Computed values

SnPt₂S₃Se₃ (space group No. 156), -0.8% (0001) biaxial strain; DD-RSH-CAM+SOC; calculated Eg (direct): 1.554 eV
tetragonal YC2 (space group I4/mmm); r2SCAN+D3(BJ)+SOC; density of states N(E) averaged over approximately EF ± 0.2 eV: 0.240 states/eV per atom; mean magnitude of the group velocity on the Fermi surface: 9.718 10⁵ m/s